crystal & system & theory & remark & initial-state contribution to the O 1s binding energy shift from the average over O atoms in the defect-free film [eV] & O 1s binding energy shift in the initial-state approximation, relative to the same atom without the defect [eV] \\
\hline
non-crystalline InGaZnO$_{4}$ formed by cooling at 3 kelvin per picosecond & O atom (bonded to 2 Ga and 1 Zn; 2.49 Å from the defect) at interstitial H (charge -1; as a hydroxyl; nearest metals Ga at 2.4 Å, Zn at 2.5 Å, Zn at 2.9 Å, Zn at 2.9 Å and Ga at 3.1 Å) & r2SCAN & not checked against measurements; a learned potential made the glass; metals trap two of the electrons, and in HSE06 such forms are almost never as stable as charge +1; without the cell's charged background, about 0.2 eV higher per unit of positive charge; with the core hole its sign may differ & -0.01 & -0.14 \\
amorphous mixed oxide of indium, gallium and zinc in the atomic proportions 1:1:4 & O atom (bonded to 1 Ga and 3 Zn; 3.10 Å from the defect) at an O vacancy holding one H (charge -1; as H on metal; the missing O was bonded to 1 Ga and 3 Zn; nearest metals Ga at 1.7 Å, Zn at 2.0 Å, Zn at 2.5 Å, Zn at 2.6 Å and Zn at 3.3 Å) & r2SCAN & not checked against measurements; a learned potential made the glass; it may ionize in a larger cell; metals trap two of the electrons, and in HSE06 such forms are almost never as stable as charge +1; includes a lasting rearrangement of the glass; without the cell's charged background, about 0.2 eV higher per unit of positive charge; with the core hole its sign may differ & -0.22 & -0.10 \\
amorphous In-Ga-Zn oxide (In:Ga:Zn = 2:1:3) & O atom (bonded to 1 In and 3 Zn; 3.51 Å from the defect) at an O vacancy (charge +2; the missing O was bonded to 2 In, 1 Ga and 1 Zn; nearest metals In at 2.2 Å, Ga at 2.3 Å, In at 2.3 Å, Zn at 2.9 Å and Zn at 3.4 Å) & r2SCAN & not checked against measurements; a learned potential made the glass; includes a lasting rearrangement of the glass; without the cell's charged background, about 0.2 eV higher per unit of positive charge; with the core hole its sign may differ & 0.51 & 0.02 \\
amorphous In-Ga-Zn oxide (In:Ga:Zn = 1:1:2) & O atom (bonded to 1 In and 3 Zn; 3.25 Å from the defect) at an O vacancy (charge +2; the missing O was bonded to 1 In, 1 Ga and 2 Zn; nearest metals Zn at 1.8 Å, In at 2.3 Å, Zn at 2.5 Å, Zn at 3.0 Å and Ga at 3.1 Å) & r2SCAN & not checked against measurements; a learned potential made the glass; includes a lasting rearrangement of the glass; without the cell's charged background, about 0.2 eV higher per unit of positive charge; with the core hole its sign may differ & -0.04 & 0.14 \\
a-InGaO (In:Ga = 1:2) & O atom (of a hydroxyl; neighbours In at 2.10 Å (which has 5 O), In at 2.15 Å (6 O); H at 0.979 Å; 0.98 Å from the defect) at interstitial H (charge -1; as a hydroxyl; nearest metals Ga at 2.5 Å, In at 2.6 Å, Ga at 2.7 Å, In at 2.7 Å and In at 3.5 Å) & r2SCAN & not checked against measurements; a learned potential made the glass; metals trap two of the electrons, and in HSE06 such forms are almost never as stable as charge +1; includes a lasting rearrangement of the glass; without the cell's charged background, about 0.2 eV higher per unit of positive charge; with the core hole its sign may differ & -0.06 & 0.76 \\
amorphous mixed oxide of indium, gallium and zinc in the atomic proportions 10:1:1 & O atom (bonded to 3 In; 3.57 Å from the defect) at interstitial H (charge -1; as a hydroxyl; nearest metals In at 2.4 Å, In at 2.5 Å, In at 2.6 Å, In at 2.9 Å and In at 3.1 Å) & r2SCAN & not checked against measurements; a learned potential made the glass; it may ionize in a larger cell; metals trap two of the electrons, and in HSE06 such forms are almost never as stable as charge +1; without the cell's charged background, about 0.2 eV higher per unit of positive charge; with the core hole its sign may differ & -0.32 & 0.12 \\
amorphous mixed oxide of indium, gallium and zinc in the atomic proportions 5:1:3 & O atom (bonded to 4 In; 3.29 Å from the defect) at an O vacancy holding one H (charge -1; as H on metal; the missing O was bonded to 3 In and 1 Zn; nearest metals In at 1.7 Å, Zn at 2.1 Å, In at 2.5 Å, In at 2.6 Å and In at 3.4 Å) & r2SCAN & not checked against measurements; a learned potential made the glass; it may ionize in a larger cell; metals trap two of the electrons, and in HSE06 such forms are almost never as stable as charge +1; without the cell's charged background, about 0.2 eV higher per unit of positive charge; with the core hole its sign may differ & 0.06 & -0.18 \\
non-crystalline Ga$_{2}$O$_{3}$ & O atom (bonded to 3 Ga; 2.97 Å from the defect) at an O vacancy holding one H (charge -1; as H on metal; the missing O was bonded to 3 Ga; nearest metals Ga at 1.5 Å, Ga at 1.7 Å, Ga at 2.2 Å, Ga at 2.9 Å and Ga at 3.4 Å) & r2SCAN & not checked against measurements; a learned potential made the glass; metals trap two of the electrons, and in HSE06 such forms are almost never as stable as charge +1; includes a lasting rearrangement of the glass; without the cell's charged background, about 0.2 eV higher per unit of positive charge; with the core hole its sign may differ & -0.14 & -0.06 \\